DFT results

copper dialuminide (CuAl2) [I4/mcm], randomly placed Hf atoms on Al sites, 2.9 defects per 100 lattice sites, i.e. 4% of the Al sublattice / PBEsol (remark: many defects may have changed form on relaxing) / typical nearest-neighbour Hf–Hf separation 5.19 Å / typical separation of Hf from its nearest Cu neighbour 2.71 Å / typical separation of Hf from its nearest Al neighbour 2.79 Å / typical nearest-neighbour Cu–Cu separation 2.42 Å / typical separation of Cu from its nearest Al neighbour 2.51 Å / typical nearest-neighbour Al–Al separation 2.70 Å